With r²SCAN, we obtain for the (02-21) surface of Sn15GeS32 (R-3m) a surface energy σ of 0.4 J m⁻².

With r²SCAN, we obtain for the (101) surface of SrNi2Si2N (I4/mmm) (no spin) a surface energy σ of 1.4 J m⁻².

Calculations on the (10-11) surface of NdP3O9·3H2O (P-6) with r²SCAN (remark: perhaps lowered by a distortion) yield a surface energy σ of 0.5 J m⁻².

With r²SCAN+rVV10, we obtain for the (210) surface of Hf6Co7Al16 (Fm-3m) a surface energy σ of 2.4 J m⁻².